Simulation summary

Q: What does DD-PBE0 on HSE06 geometries give for C on O's site next to interstitial K in alpha-quartz SiO2 (P3221) (charge +1, spin 1, about C1 symmetry, nucleus: K with 6 O at 2.43 to 2.85 Å and 1 C at 2.75 Å, part of the defect, 2.75 Å from the atom with the most spin)?
A: The ³⁹K nuclear quadrupole coupling constant (NQCC), eQV_zz/h is -5.47 MHz and the local spin population from Voronoi analysis is 0.034 electrons.

Q: What does r²SCAN give for interstitial H near the interface of amorphous La2O3 on amorphous SiO2 (3.1 Å into the amorphous La2O3 from interface 1, bonded to 1 La + 1 O at charge +1, bonded to 3 La at charge -1, Fermi level at the VBM of amorphous La2O3, against H2 molecules) (remark: one site in one model; not checked against measurements)?
A: The E^f (q = +1) is -2.31 eV and the E^f (q = -1) is 2.82 eV.

Q: What does r2SCAN+rVV10 give for the polar o-phase of Hf0.5Zr0.5O2 (Pca2₁) ((101) film at 0% biaxial strain, one quasi-random Hf16Zr16O64 cell, uniform polarization reversal with oxygen crossing the cation planes, through Pbcm) (remark: not checked against measurements)?
A: The activation barrier for ferroelectric switching is 153.9 meV per formula unit, the ½ΔP on switching, c-axis component is 67.3 μC cm⁻² and the out-of-plane Ps is 48.4 μC cm⁻².

Q: What does ωB97M-V/SMD//B3LYP-D4 give for hydrolysis by water of the Si-Si bond of Si(OH)3-Si(OH)3 in aqueous solution (cluster model of silicon) (3 further explicit waters, in pure water, an alternative to the lowest path found, associative path) (remark: this method missed its lab check)?
A: The largest free energy barrier at 25 °C measured from the reactants or any preceding minimum is 116.2 kJ/mol.

Q: What does r2SCAN ΔSCF on r2SCAN+rVV10 geometries give for a surface Ti atom (bonded to 5 N, and to O of the adsorbate; 0.1 Å above the adsorbate-free surface's top heavy atom) beside intact adsorbed SOCl2 on clean TiN(100) surface (coverage 0.86 per nm²) (remark: its lab check passed, but had no case like this; partly dissociated, with a bond stretched by over 18%; its calibration, in a metal, may not carry over; at best metastable, as a reacted form is lower)?
A: The Ti 2p3/2 core-level binding energy relative to EF (calibrated against one experimental peak) is 455.21 eV.

Task: estimate the DD-r2SCAN result for the complex formed by a Cr interstitial and substitutional Au (Cr_i–Au_Si) in diamond cubic Si (Fd-3m) (net spin 2 μB at charge +1 and 3 μB at charge 0) (remark: may be a broken-symmetry spin state; such values missed their lab check).
Answer: vertical optical emission energy, conduction band to defect, charge +1 before capture 0.82 eV, vertical optical ionization energy, electron to the conduction band, initial charge state 0 0.97 eV, vertical emission energy for radiative hole capture at charge state 0 0.18 eV and vertical optical ionization energy, hole to the valence band, initial charge state +1 0.33 eV

Q: What does PBEsol give for a Ta atom occupying an Al lattice site (Ta_Al) in α-Al2O3 (neutral, 2 unpaired electrons)?
A: The radial distance R of the 2 nearest O atoms from Ta is 2.01 Å, the Ta–O distance (3rd nearest O atom) is 2.08 Å, the interatomic distance r(Ta–O) to the 4th closest O atom is 2.09 Å, the interatomic distance r(Ta–O) to the 5th closest O atom is 2.12 Å and the interatomic distance r(Ta–O) to the 6th closest O atom is 2.14 Å.

Q: What does harmonic transition-state theory on optB88-vdW//rev-vdW-DF2 give for the reaction Ir(EtCp)(cod)* → Ir(EtCp)* + cod* on Ir(111) precovered with 0.6 (EtCp) per nm² (1.61 nm² cell, cod: 1,5-cyclooctadiene) (remark: the same calculation in rev-vdW-DF2 missed its lab check on clean surfaces' barriers; a lower path, on which other bonds change too, may exist; DFT didn't follow the whole path; may be too fast, as any rise to the separated fragments isn't counted)?
A: The log₁₀ of the forward rate constant kf (s⁻¹) at 200 °C is -5.5, the log₁₀ of the forward rate constant kf (s⁻¹) at 300 °C is -2.2, the log₁₀ of the forward rate constant kf (s⁻¹) at 400 °C is 0.2 and the decadic logarithm of the reactive sticking coefficient at 300 °C in the absence of blocking by the layer is -7.0.

Q: What does CCSD(T)//ωB97X-D3(BJ) give for gaseous CuCl(OH) (name: chloro(hydroxo)copper) (remark: not checked against measurements; this method's vertical and adiabatic electronic energies are in an impossible order, so at least one is poor)?
A: The vertical ionization potential is 10.81 eV.

Task: estimate the r2SCAN molecular dynamics result for one impact of a neutral 25 eV F atom on pristine (-111) facet of m-HfO2 (incident along the normal, aimed at a point 0.1 Å from the highest Hf atom, on a line that passes 1.69 Å from O at the top and 0.10 Å from Hf 0.9 Å below the top, slab at 0 K, depths below the host's highest atom, negative above it) (remark: the pseudopotentials make the closest collision's repulsion too high; the total energy wasn't well conserved; one trajectory, not a mean).
Answer: potential energy change at 28.7 fs 0.31 eV, potential energy change at 33.6 fs 2.15 eV, potential energy change at 38.7 fs 3.03 eV, potential energy change at 80.8 fs 6.83 eV and potential energy change at 499.6 fs 3.18 eV

Q: What does r2SCAN+rVV10 give for the reaction Si-C + HCl → Si-Cl + H-C of one molecule with one Si-C bond in a-SiC:H with 42 at.% H (modeled as Si40C44H60) (at one 1.88 Å bond picked as typical, with the attacked Si bonded to 4 C, and the leaving C to 2 H and 2 Si at angles of 107°, 108° and 111° to the bond, in the product) (remark: the glass is a bond-switching model)?
A: The Bader charge on the attacked Si atom is 2.74 e, the Bader charge on the leaving C atom is -0.66 e, the q_Bader(Cl of the molecule) is -0.77 e and the Bader charge of the transferred hydrogen is -0.02 e.

Task: estimate the binary-encounter-Bethe (BEB) theory on G0W0 levels//ωB97X-D3(BJ) result for gaseous SnCl2(OH)2 (name: dichlorodihydroxotin) (remark: not checked against measurements).
Answer: σ_ion (total, electron impact, 15 eV) 1.30 Å², σ_ion (total, electron impact, 20 eV) 4.34 Å², σ_ion (total, electron impact, 30 eV) 8.72 Å², σ_ion (total, electron impact, 50 eV) 12.5 Å², σ_ion (total, electron impact, 70 eV) 13.4 Å² and σ_ion (total, electron impact, 100 eV) 13.2 Å²